wurtzite GaN in P63mc, Ru on Ga's site, charge +1, no free-carrier scattering, 1e20 defects/cm³ | r2SCAN + T-matrix and Boltzmann transport (remark: this method missed its lab check on dopants that give free carriers; the defect's scattering is probably a little low) | phonon thermal conductivity normal to the c-axis at 300 K: 145 W m-1 K-1 | phonon thermal conductivity parallel to the c-axis at T = 300 K: 135 W m-1 K-1